Simulation summary

SnAuMg2 (P4/mmm, No. 123) | DFT (r2SCAN) | magnitude of e²qQ/h at the Au site 128 MHz | highest nuclear quadrupole resonance frequency of gold 64.0 MHz
V2OsRbO8 (P-1, No. 2) | DFT (r2SCAN) | convex hull distance ΔE_hull 4 meV atom⁻¹ | cohesive energy 5.53 eV/atom | mass density 4.20 g/cm^3 | DFT+SOC formation energy -2.121 eV/atom